Calculated properties

Task: estimate the hybrid DFT (HSE06) result for Al1 Ir1 Ru1 Ti1 (space group F-43m).
Answer: computed band gap 0.94 eV

Task: estimate the r2SCAN+SOC result for Cs2 Fe2 K4 O5 (space group C2/m).
Answer: magnetic anisotropy constant 0.0054 MJ/m³ and magnetic anisotropy energy 0.0046 meV per magnetic atom

Task: estimate the GW (G0W0 from r2SCAN) result for Rb2 Se2 Te1 (space group Cmc21).
Answer: computed band gap 1.86 eV

Task: estimate the DFT (r2SCAN) result for In3 S6 Sc1 (space group P21/m).
Answer: hole mass (along b) 0.94 m_e, hole mass (at 9° from the normal to the ab plane) 1.5 m_e and hole mass (at 9° from a) 6.0 m_e

Task: estimate the hybrid DFT (HSE06) result for Cl8 Co2 Hg1 K1 (space group P-1).
Answer: computed band gap 0.26 eV

Q: What does r2SCAN+rVV10 give for Cl8 H2 K1 Pd1 (space group P-1)?
A: The effective density of valence states at 300 K is 2e+20 per cm³, the distance to the next valence band of its spin is 0.08 eV and the distance to the valence top of the other spin is 0.12 eV.

Task: estimate the DFT (r2SCAN) result for Au1 Ba1 Zn2 (space group R3m).
Answer: states at the Fermi level per eV per atom of its element (Ba 5d) 0.81, states at the Fermi level per eV per atom of its element (Au 5d) 0.063 and states at the Fermi level per eV per atom of its element (Zn 3d) 0.006

Task: estimate the DFT (r2SCAN) result for Ag2 Cr2 P1 S6 (space group C2/m).
Answer: largest spin moment within a sphere 2.58 μB

Q: What does hybrid DFT (HSE06) give for H3 Mo2 Na1 Ni2 O10 (space group C2/m)?
A: The sizes of the largest moments within atomic spheres (Ni) is 1.72 μB.

Q: What does DFT (r2SCAN) give for Mg3 Rh4 Ta1 (space group R-3m)?
A: The mean Bader basin volume (Mg) is 5.1 Å³, the mean Bader basin volume (Ta) is 13.4 Å³ and the mean Bader basin volume (Rh) is 22.8 Å³.

Task: estimate the DFT (r2SCAN) result for Al1 Au1 Sn1 (space group C2/m).
Answer: unscreened plasma energy of free electrons 6.07 eV, least unscreened plasma energy over polarisations 4.91 eV, lowest plasmon 13.31 eV, plasmonic quality −ε1/ε2 at 633 nm 0.56, sunlight absorbed by an opaque piece 27 % and daylight through a 10 nm film 12 %

Task: estimate the DFT (r2SCAN) result for Ca1 La2 Rh4 Sb3 (space group P-4m2).
Answer: quadrupole coupling size (La) 29.9 MHz and highest NQR line (La) 6.17 MHz

Task: estimate the DFT (r2SCAN) result for Ag4 Al1 Au4 (space group I4/mmm).
Answer: plasma frequency 7.21 eV, rms Fermi velocity 11.1 ×10⁵ m/s, resistivity times mean free path 11.1 ×10⁻¹⁶ Ω m², lowest plasma frequency 6.79 eV, highest plasma frequency 7.41 eV and resistivity times mean free path along best axis 10.7 ×10⁻¹⁶ Ω m²

Q: What does DFT (r2SCAN) give for ThCr2Si2-type SrCo2Si2 (space group I4/mmm)?
A: The mean Bader charge (Sr) is 1.36 e, the mean Bader charge (Co) is -0.59 e and the mean Bader charge (Si) is -0.09 e.

Q: What does DFT (r2SCAN) give for Ag1 O6 Se2 Sr1 (space group C2/c)?
A: The gap slope with pressure is 4.6 meV/GPa, the computed gap slope with log volume is -0.19 eV, the computed least direct gap slope with log volume is -0.31 eV, the log moment slope with log volume is -0.04 and the hydrostatic bulk modulus is 41.6 GPa.

Q: What does r2SCAN+rVV10 give for Na2Sn3Te6 (space group C2/m)?
A: The states at the Fermi level is 0.40 per eV per atom.